{"formula": "hydroxylated m-ZrO2(-111) slab with 4.5 bridge-bonded OH per nm² of surface", "case": "surface Zr atom (bonded to 6 O, and to O of the adsorbate; 1.6 Å below the adsorbate-free surface's top heavy atom) beside intact adsorbed N2O, coverage 0.75 per nm²", "xc": "HSE06 ΔSCF on r²SCAN+rVV10 geometries", "remark": "its lab check passed, but had no case like this; less sure for a transition metal in a compound", "core-level Zr 3d5/2 binding-energy shift (relative to the substrate's own line) [eV]": -0.19}